Simulation summary

orthorhombic CaSc3O5 (012) (Cmcm)
functional: r2SCAN
E_vac − EF: 3.7 eV

trigonal Nb4V3Mn11 (0001) (P-3m1)
functional: r2SCAN
E_vac − EF: 3.4 eV